Computed values

We ran r2SCAN+rVV10 and r2SCAN on Ba2ZnSe3 (barium zinc selenide) (Pnma, No. 62) and found that its polaron-renormalised hole mass is 1.5 m_0.

We ran r2SCAN on the Mössbauer hyperfine parameters of 193Ir in intermetallic Ba4IrIn (C2/c, No. 15) and found that its QS(Ir) is -3.51 mm/s, its Ir-site V_zz is -21.9 ×10²¹ V/m² and its asymmetry parameter η of the Ir EFG tensor is 0.50.

We ran HSE06 on Sb vacancy in RhSbSe (P213) and found that its (1+/0) thermodynamic transition level above the valence band edge is 0.50 eV and its (1+/0) thermodynamic transition level below the conduction band edge is 0.69 eV.

We ran HSE06 + spin-orbit coupling on electrons in parakeldyshite (Na2ZrSi2O7) (P-1) and found that its S at carrier concentration 1e+21 cm⁻³ and T = 300 K is -4 μV K⁻¹.

When RbGdO2 (rubidium gadolinium oxide) (R-3m, No. 166) is calculated with r2SCAN + spin-orbit coupling, the MAE density is 0.060 MJ/m³ and the anisotropy energy E_ani is 0.026 meV per magnetic atom.

We ran r2SCAN+rVV10 with HSE06 band edges on I-43d Bi4Si3O12(110) on I-42d CuBS2(101) (remark: this method missed its lab check) and found that its conduction-band edge of Bi4Si3O12 above that of CuBS2 is 0.33 eV.

We ran r2SCAN on intermetallic CaYPtCu (Amm2, No. 38) and found that its Pt-site V_zz is 20.7 ×10²¹ V/m² and its asymmetry parameter η of the Pt EFG tensor is 0.26.

We ran r2SCAN + spin-orbit coupling on intermetallic FeRhPdPt (I-4m2, No. 119) and found that its local orbital moment on Pd for spin quantisation along the a axis is 0.022 μ_B and its local orbital moment on Pt for spin quantisation along the a axis is 0.119 μ_B.